Calculated properties

According to PBE0-D3(BJ)//ωB97X-D3(BJ), the gas-phase dissociative ionization e⁻ + SnH2(OMe) → SnH2⁺ (as loosely held pieces) + OCH3 + 2 e⁻ (remark: not checked against measurements) has a thermodynamic threshold energy at 0 K of 9.84 eV.
According to r2SCAN ΔSCF on r2SCAN+rVV10 geometries, a surface F atom (bonded to 2 Ge; 0.7 Å below the surface's top heavy atom; one of 6 alike) of rutile GeO2(110) fluorinated to 5.6 bridging and 5.6 terminal F atoms nm⁻² (remark: its lab check passed, but had no case like this) has a F 1s binding energy (referenced to the vacuum level, calibrated to one measured line) of 693.94 eV.
According to transition-state theory with Eckart tunneling on ωB97M-V//ωB97X-D3(BJ), the gas-phase abstraction Ir(acac)(cod) + H → Ir(cyclo[CH2CH2CHCHCH2CHCHCH])(acac) + H2 (acac: acetylacetonate, cod: 1,5-cyclooctadiene) (remark: not checked against measurements) has a log10 of the fraction of collisions leading to reaction at 100 °C (high-pressure limit) of -4.4, a log10 of the fraction of collisions leading to reaction at 200 °C (high-pressure limit) of -3.9, a log10 of the fraction of collisions leading to reaction at 300 °C (high-pressure limit) of -3.6 and a log10 of the fraction of collisions leading to reaction at 400 °C (high-pressure limit) of -3.3.
At the HSE06 on r2SCAN geometries level, an O atom (bonded to 4 In at 2.18 to 2.31 Å) (the higher in coupling of 2 such) in amorphous In2O3 (defect-free, quenched sample 4) (remark: such values missed their lab check; a learned potential made the glass) shows a ¹⁷O QCC (C_Q) of 3.15 MHz.